First-principles data

Formula & Symmetry & System & Theory & Remark & Surface energy σ [J m-2] \\
\hline
Rb2HOCl(010) surface & P2_1/m & thickness t = 8.8 Å & r²SCAN & - & 0.25 \\
Zn4Mg5(100) surface & I4/mmm & thickness t = 13.1 Å & r²SCAN+D3(BJ)-ATM & - & 0.94 \\
Cu2Ni(0001) surface & P-3m1 & thickness t = 12.2 Å & HSE & doubtful: it includes the strain energy of another functional's geometry & 1.37 \\
titanium orthosilicate(001) surface & P-42_1m & thickness t = 17.1 Å & r²SCAN & - & 2.35 \\
Ag3Au2(001) surface & C2/m & thickness t = 4.5 Å & r²SCAN & - & 1.09 \\
BiInS2(010) surface & C2/m & thickness t = 5.6 Å & HSE & doubtful: it includes the strain energy of another functional's geometry & 0.29 \\
rutile magnesium difluoride(001) surface & - & thickness t = 13.8 Å & TM & doubtful: it includes the strain energy of another functional's geometry & 1.23 \\
Ga5Co2La(100) surface & Immm & thickness t = 7.9 Å & LDA & doubtful: it includes the strain energy of another functional's geometry & 1.51 \\
NaOsO3 & Pnma & (100) surface, 10.7 Å film & MACE-MPA-0 (machine-learned potential) & - & 1.04 \\
ordered Ga0.25Al0.75P0.5As0.5(11-20) surface & P3m1 & thickness t = 5.9 Å & HISS & doubtful: it includes the strain energy of another functional's geometry & 0.91 \\
Ru6ZrSc5(001) surface & Immm & thickness t = 6.7 Å & GGA-PBEsol & - & 2.17 \\
ordered In0.5Ga0.5S(010) surface & P2_1/m & thickness t = 11.0 Å & PET-OMat-S (machine-learned potential) & - & 0.19 \\
PtBaTeO6(11-20) surface & P312 & thickness t = 7.9 Å & GGA-PBEsol & doubtful: the cells may differ in a second way, such as a distortion that only some of them made, so their differences needn't come from the stated change & 1.36 \\
Ag2SrTe2(11-20) surface & P-3m1 & thickness t = 13.9 Å & HSE & - & 0.35 \\
CaHOF(100) surface & Pmn2_1 & thickness t = 10.6 Å & r²SCAN+rVV10 & - & 0.96 \\
copper aluminum selenide(101) surface & P4_2/m & thickness t = 8.3 Å & r²SCAN+D3(BJ) & - & 0.52 \\
CaC6 & R-3m & (10-10) surface, 6.2 Å film & HSE & doubtful: it includes the strain energy of another functional's geometry & 2.65 \\
NbAu4 & I4/mmm & (101) surface, 8.6 Å film & rev-vdW-DF2 & doubtful: it includes the strain energy of another functional's geometry & 1.66 \\
BaCa3Pd & P63/mmc & (10-10) surface, 7.0 Å film & r²SCAN+SOC & doubtful: it includes the strain energy of another functional's geometry & 0.40 \\
Pb4SnSe4Te & Cm & (010) surface, 6.5 Å film & LDA & doubtful: it includes the strain energy of another functional's geometry & 0.62 \\
Y5CS5(100) surface & C2/m & thickness t = 5.7 Å & r²SCAN & - & 1.46 \\
Mg3Zr4 & P63/m & (0001) surface, 7.5 Å film & mBEEF & doubtful: it includes the strain energy of another functional's geometry & 1.26 \\
GaBa4O(110) surface & Pmn2_1 & thickness t = 12.4 Å & HSE12s & doubtful: it includes the strain energy of another functional's geometry & 0.41 \\
CuAuSeS3(001) surface & P2_1/m & thickness t = 7.6 Å & PET-MAD-S 1.6 (machine-learned potential) & - & 0.20 \\
Zn3Mg4(0001) surface & P6_3/m & thickness t = 4.6 Å & GGA-PBEsol & - & 0.75 \\
Ca3STe2(10-10) surface & P6_3/mmc & thickness t = 7.3 Å & LDA & doubtful: it includes the strain energy of another functional's geometry & 0.87 \\
AlB2PAs2(100) surface & Imm2 & thickness t = 8.8 Å & WC & doubtful: it includes the strain energy of another functional's geometry & 1.11 \\
SnRh2(110) surface & Pnma & thickness t = 8.4 Å & PET-OMAD-S (machine-learned potential) & - & 1.72 \\
ordered CdS0.2Se0.4Te0.4(010) surface & Cm & thickness t = 6.6 Å & HSE & - & 0.30 \\
ZnAl2Se4 & I-42m & (101) surface, 9.7 Å film & HSE & - & 0.55 \\
PbTi2O5 & Pmmn & (100) surface, 3.7 Å film & WC & doubtful: it includes the strain energy of another functional's geometry & 0.67 \\
calcium titanium trioxide(10-11) surface & R-3 & thickness t = 8.7 Å & r²SCAN & - & 1.07 \\